rhombohedral AsCuSbTe (R-3m); r2SCAN+rVV10; reflectivity at 450 nm 36 %; reflectivity at 550 nm 29 %; reflectivity at 633 nm 37 %; reflectivity at 650 nm 37 %
monoclinic C$_{4}$Ca$_{3}$Ru (C2/m); DFT (r2SCAN); reflectivity at 450 nm 39 %; reflectivity at 550 nm 39 %; reflectivity at 633 nm 39 %; reflectivity at 650 nm 40 %
CaRhAl11 (C2/m); DFT (r2SCAN); reflectivity at 450 nm 73 %; reflectivity at 550 nm 72 %; reflectivity at 633 nm 74 %; reflectivity at 650 nm 74 %
cubic RhSnTcTi (F-43m); DFT (r2SCAN); reflectivity at 450 nm 58 %; reflectivity at 550 nm 59 %; reflectivity at 633 nm 56 %; reflectivity at 650 nm 56 %
Nb3Ag (Cmmm); DFT (r2SCAN); reflectivity at 450 nm 56 %; reflectivity at 550 nm 64 %; reflectivity at 633 nm 66 %; reflectivity at 650 nm 66 %
orthorhombic Bi$_{2}$Ni (Pnma); r2SCAN+rVV10; reflectivity at 450 nm 58 %; reflectivity at 550 nm 60 %; reflectivity at 633 nm 62 %; reflectivity at 650 nm 62 %
rhombohedral Co$_{3}$Ga$_{3}$Ge (R-3m); DFT (r2SCAN); reflectivity at 450 nm 32 %; reflectivity at 550 nm 47 %; reflectivity at 633 nm 53 %; reflectivity at 650 nm 53 %
tetragonal FeMnZn (I4mm); DFT (r2SCAN); reflectivity at 450 nm 52 %; reflectivity at 550 nm 54 %; reflectivity at 633 nm 56 %; reflectivity at 650 nm 56 %
tetragonal AuIn$_{8}$Mg$_{2}$ (P4/mmm); DFT (r2SCAN); reflectivity at 450 nm 88 %; reflectivity at 550 nm 87 %; reflectivity at 633 nm 87 %; reflectivity at 650 nm 87 %
tetragonal I$_{2}$O$_{2}$W (P4/mmm); r2SCAN+rVV10; reflectivity at 450 nm 34 %; reflectivity at 550 nm 48 %; reflectivity at 633 nm 53 %; reflectivity at 650 nm 53 %
orthorhombic Al$_{5}$LiY$_{6}$ (Cmmm); DFT (r2SCAN); reflectivity at 450 nm 56 %; reflectivity at 550 nm 59 %; reflectivity at 633 nm 59 %; reflectivity at 650 nm 59 %
trigonal C$_{3}$Ga$_{2}$N$_{3}$Ti$_{8}$ (P-3m1); DFT (r2SCAN); reflectivity at 450 nm 47 %; reflectivity at 550 nm 54 %; reflectivity at 633 nm 61 %; reflectivity at 650 nm 60 %
rhombohedral CuNi$_{2}$PtSc$_{4}$ (R-3m); DFT (r2SCAN); reflectivity at 450 nm 32 %; reflectivity at 550 nm 38 %; reflectivity at 633 nm 45 %; reflectivity at 650 nm 49 %
monoclinic IrLa$_{2}$Pd (P2$_{1}$/m); DFT (r2SCAN); reflectivity at 450 nm 53 %; reflectivity at 550 nm 54 %; reflectivity at 633 nm 50 %; reflectivity at 650 nm 50 %
tetragonal As$_{2}$Gd$_{2}$O$_{2}$VZn (P-4m2); DFT (r2SCAN); reflectivity at 450 nm 31 %; reflectivity at 550 nm 26 %; reflectivity at 633 nm 24 %; reflectivity at 650 nm 24 %
rhombohedral La$_{3}$N$_{2}$ (R-3m); r2SCAN+rVV10; reflectivity at 450 nm 21 %; reflectivity at 550 nm 24 %; reflectivity at 633 nm 36 %; reflectivity at 650 nm 38 %
tetragonal AlBiPd$_{2}$ (P4/mmm); DFT (r2SCAN); reflectivity at 450 nm 61 %; reflectivity at 550 nm 62 %; reflectivity at 633 nm 60 %; reflectivity at 650 nm 61 %
orthorhombic CaIrZn$_{2}$ (Cmcm); DFT (r2SCAN); reflectivity at 450 nm 60 %; reflectivity at 550 nm 63 %; reflectivity at 633 nm 61 %; reflectivity at 650 nm 60 %
tetragonal CuHf$_{4}$P (P4/mcc); DFT (r2SCAN); reflectivity at 450 nm 53 %; reflectivity at 550 nm 55 %; reflectivity at 633 nm 56 %; reflectivity at 650 nm 57 %
monoclinic Pd$_{8}$SeSn$_{2}$ (C2/m); DFT (r2SCAN); reflectivity at 450 nm 48 %; reflectivity at 550 nm 57 %; reflectivity at 633 nm 60 %; reflectivity at 650 nm 60 %
cubic CaInLi$_{2}$ (Fm-3m); DFT (r2SCAN); reflectivity at 450 nm 44 %; reflectivity at 550 nm 46 %; reflectivity at 633 nm 46 %; reflectivity at 650 nm 45 %
tetragonal InTaZr$_{2}$ (P4/mmm); DFT (r2SCAN); reflectivity at 450 nm 53 %; reflectivity at 550 nm 47 %; reflectivity at 633 nm 48 %; reflectivity at 650 nm 48 %
Sc2TiRh3 (P4/mmm); DFT (r2SCAN); reflectivity at 450 nm 41 %; reflectivity at 550 nm 39 %; reflectivity at 633 nm 49 %; reflectivity at 650 nm 51 %
Y2RhZn (Amm2); DFT (r2SCAN); reflectivity at 450 nm 51 %; reflectivity at 550 nm 55 %; reflectivity at 633 nm 56 %; reflectivity at 650 nm 57 %
tetragonal Pd$_{2}$RhTi (P4/mmm); DFT (r2SCAN); reflectivity at 450 nm 63 %; reflectivity at 550 nm 68 %; reflectivity at 633 nm 65 %; reflectivity at 650 nm 65 %
monoclinic AlAu$_{11}$La (C2/m); DFT (r2SCAN); reflectivity at 450 nm 49 %; reflectivity at 550 nm 65 %; reflectivity at 633 nm 68 %; reflectivity at 650 nm 68 %
MnRhPtGa (Pmmm); DFT (r2SCAN); reflectivity at 450 nm 47 %; reflectivity at 550 nm 50 %; reflectivity at 633 nm 53 %; reflectivity at 650 nm 54 %
cubic AlCr$_{4}$S$_{8}$Zn (F-43m); DFT (r2SCAN); reflectivity at 450 nm 30 %; reflectivity at 550 nm 29 %; reflectivity at 633 nm 25 %; reflectivity at 650 nm 25 %
tetragonal ordered SrCu$_{2}$Ge$_{0.5}$Si$_{1.5}$ (P-4m2); DFT (r2SCAN); reflectivity at 450 nm 28 %; reflectivity at 550 nm 52 %; reflectivity at 633 nm 65 %; reflectivity at 650 nm 66 %
tetragonal Ga$_{2}$NiRhSr (I-4m2); DFT (r2SCAN); reflectivity at 450 nm 50 %; reflectivity at 550 nm 55 %; reflectivity at 633 nm 58 %; reflectivity at 650 nm 58 %
La6Pd13Cd4 (Im-3m); DFT (r2SCAN); reflectivity at 450 nm 47 %; reflectivity at 550 nm 51 %; reflectivity at 633 nm 50 %; reflectivity at 650 nm 51 %
orthorhombic As$_{2}$SeY$_{3}$ (Immm); DFT (r2SCAN); reflectivity at 450 nm 32 %; reflectivity at 550 nm 27 %; reflectivity at 633 nm 25 %; reflectivity at 650 nm 24 %